With RPBE at r²SCAN's lattice, we obtain for Si on Al's site next to Y on Al's site in wurtzite AlN [P63mc] (charge +1, C1 symmetry) an average distance between the defect Si atom and 4 neighboring N atoms of 1.770 angstrom.